DFT results

| Compound | Symmetry | Case | Method | Remark | Result |
|---|---|---|---|---|---|
| tausonite (strontium titanium trioxide) | - | [110] axis strained uniaxially by -2% | PET-MAD-S 1.6 (machine-learned potential) | - | lowest Γ-point phonon frequency excluding acoustic modes (imaginary reported as negative) -98.09 cm⁻¹ |
| InGaO3 | R3c | - | DFT-PBEsol | - | lowest Γ-point phonon frequency excluding acoustic modes (imaginary reported as negative) 129.3 cm⁻¹ |
| IrCu2Al3 | Fmm2 | - | PET-OMat-S (machine-learned potential) | - | lowest Γ-point phonon frequency excluding acoustic modes (imaginary reported as negative) 72.91 cm⁻¹ |
| HfZrNb2O8 | Pm | - | MACE-MPA-0 (machine-learned potential) | - | lowest Γ-point phonon frequency excluding acoustic modes (imaginary reported as negative) 23.15 cm⁻¹ |
| Cd3ZnSe4 | Cmmm | - | AM05 | - | lowest Γ-point phonon frequency excluding acoustic modes (imaginary reported as negative) -69.15 cm⁻¹ |
| IrAl2 | P4/mmm | [110] axis strained uniaxially by +0.5% | DFT-PBEsol | - | lowest Γ-point phonon frequency excluding acoustic modes (imaginary reported as negative) 188.0 cm⁻¹ |
| Al2TaNbO8 | Cm | - | SevenNet-l3i5 (machine-learned potential) | - | lowest Γ-point phonon frequency excluding acoustic modes (imaginary reported as negative) 99.75 cm⁻¹ |
| TaBGe2 | P3m1 | - | PET-OMat-S (machine-learned potential) | - | lowest Γ-point phonon frequency excluding acoustic modes (imaginary reported as negative) 101.7 cm⁻¹ |
| Cd3H4O5 | P-3m1 | - | rev-vdW-DF2 | - | lowest Γ-point phonon frequency excluding acoustic modes (imaginary reported as negative) 27.38 cm⁻¹ |
| Hf2ZrS6 | P-3m1 | [1-100] axis strained uniaxially by -0.75% | r2SCAN+D3(BJ) | - | lowest Γ-point phonon frequency excluding acoustic modes (imaginary reported as negative) 20.47 cm⁻¹; one-third of the trace of the high-frequency dielectric tensor 7.771; directionally averaged long-wavelength refractive index 2.788 |
| MnS (manganous sulfide) | P63/mmc | - | DFT-PBE | not the ground state | lowest Γ-point phonon frequency excluding acoustic modes (imaginary reported as negative) 136.9 cm⁻¹ |
| InGaTe3 | P63/mmc | - | DFT-PBEsol | - | lowest Γ-point phonon frequency excluding acoustic modes (imaginary reported as negative) -98.95 cm⁻¹ |
| Zr6AgGa2 | P-62m | - | DFT-PBEsol | - | lowest Γ-point phonon frequency excluding acoustic modes (imaginary reported as negative) 94.59 cm⁻¹ |
| NaCuCr2F8 | Immm | - | PET-OMat-S (machine-learned potential) | - | lowest Γ-point phonon frequency excluding acoustic modes (imaginary reported as negative) 81.80 cm⁻¹ |
| BaAl2HfO6 | R32 | - | DFT-PBE | - | lowest Γ-point phonon frequency excluding acoustic modes (imaginary reported as negative) -233.8 cm⁻¹; one-third of the trace of the high-frequency dielectric tensor 4.650; directionally averaged long-wavelength refractive index 2.156; birefringence (ne − no) 0.018 |
| Zn3InAlO6 | R3m | [0001] axis strained uniaxially by +1% | DFT-r2SCAN | - | lowest Γ-point phonon frequency excluding acoustic modes (imaginary reported as negative) 55.39 cm⁻¹ |
| GeSSe | P3m1 | -2.4% biaxial strain in the (0001) plane | PBE+D3 | - | lowest Γ-point phonon frequency excluding acoustic modes (imaginary reported as negative) 101.5 cm⁻¹ |
| MnCr2Te4 | C2/m | - | MACE-MPA-0 (machine-learned potential) | - | lowest Γ-point phonon frequency excluding acoustic modes (imaginary reported as negative) 67.36 cm⁻¹ |
| Sr2ZrPbO6 | P4/mmm | lattice parameters set to Ba2ZrPbO6 values | DFT (LDA) | - | lowest Γ-point phonon frequency excluding acoustic modes (imaginary reported as negative) -171.4 cm⁻¹; one-third of the trace of the high-frequency dielectric tensor 4.955; directionally averaged long-wavelength refractive index 2.226; birefringence (ne − no) -0.032 |
| hexagonal diamond elemental silicon | - | under uniaxial strain of +2.4% in the [1-100] direction, other dimensions fixed | DFT-PBEsol | - | lowest Γ-point phonon frequency excluding acoustic modes (imaginary reported as negative) 95.03 cm⁻¹ |
| In2GaP3 | I-4m2 | -3% biaxial strain in the (110) plane, other dimensions held | DFT-PBEsol | - | lowest Γ-point phonon frequency excluding acoustic modes (imaginary reported as negative) 53.81 cm⁻¹ |
| BaCaZr2O6 | Amm2 | - | rigid-ion Morse (force field) | - | lowest Γ-point phonon frequency excluding acoustic modes (imaginary reported as negative) -68.04 cm⁻¹ |
| MgZr4O8 | R-3m | - | MACE-MPA-0 (machine-learned potential) | - | lowest Γ-point phonon frequency excluding acoustic modes (imaginary reported as negative) -64.57 cm⁻¹ |
| InLiO | P4/mmm | under biaxial strain of +0.5% in the (001) plane | DFT-r2SCAN | - | lowest Γ-point phonon frequency excluding acoustic modes (imaginary reported as negative) 86.77 cm⁻¹ |